Simulation summary

We ran r2SCAN+rVV10 on tetragonal BiSb2O4Cl [#123] and found that its bulk modulus is 85 GPa.